Simulation summary

Calculations on CoNiAl (space group P-3m1) with DFT (r2SCAN) yield a ΔHf of -0.39 eV atom⁻¹.